With HSE06, we obtain for C on O's site with added H near the interface of amorphous SiO2 on amorphous InGaZnO4 (model 2) (1.9 Å into the amorphous InGaZnO4 from interface 1) (remark: one site in one model; one charge is only metastable; the passivant doesn't stay bonded at the defect; includes a wider rearrangement of the stack; an unsure charge correction; its depth differs with its charge; this method missed its lab check) a (+5/+4) charge transition level above the a-InGaZnO4 VBM of 4.68 eV. With HISS, we obtain for oxygen vacancy with incorporated sulfur near the interface between amorphous HfO2 and the amorphous InGaZnO4 beneath it (0.0 Å into the a-HfO2 from interface 1) (remark: one site in one model; the glass itself may hold the carrier; includes a wider rearrangement of the stack; the same calculation in HSE06 missed its lab check) a (+4/+2) charge transition level above the a-InGaZnO4 VBM of 2.90 eV. Calculations on 3 H added to a Ga vacancy near the interface of a-Al2O3 deposited on a-InGaZnO4 (2.2 Å into the a-InGaZnO4 from interface 1) with HSE06 (remark: one site in one model; includes a wider rearrangement of the stack; this method missed its lab check) yield a (+3/+2) charge transition level above the a-InGaZnO4 VBM of 1.00 eV.